{"formula": "lithium silver chloride Li2AgCl3", "sg": "Immm, no. 71", "xc": "HSE06", "V/N [Å3/atom]": 20}
{"formula": "magnesium titanium carbide MgTi2C", "sg": "P63/mmc, no. 194", "xc": "PBEsol", "remark": "without LO-TO splitting", "highest phonon wavenumber at q = 0 (without LO–TO splitting) [cm-1]": 654}
{"formula": "Al5Sb3Se3", "sg": "Pmm2, no. 25", "xc": "PBEsol", "remark": "without LO-TO splitting", "highest phonon wavenumber at q = 0 (without LO–TO splitting) [cm-1]": 403}
{"formula": "Al2Cd2Se3Te2", "sg": "P-3m1, no. 164", "xc": "r²SCAN+D3(BJ)", "heat of formation [eV/atom]": -0.7}
{"formula": "sodium cadmium phosphide NaCdP", "sg": "P63/mmc, no. 194", "xc": "r2SCAN", "V/N [Å3/atom]": 23}
{"formula": "iron lead silicide Fe3PbSi2", "sg": "P-6m2, no. 187", "xc": "AM05", "magnetic moment [Bohr magnetons per atom]": 0.8}
{"formula": "intermetallic LaNiGa3", "sg": "I4mm, no. 107", "xc": "r2SCAN", "c-axis resistivity–mean free path product [10⁻¹⁶ Ω m²]": 14.44}
{"formula": "calcium magnesium selenide Ca2MgSe3", "sg": "Cc, no. 9", "xc": "PBEsol", "static dielectric constant": 7}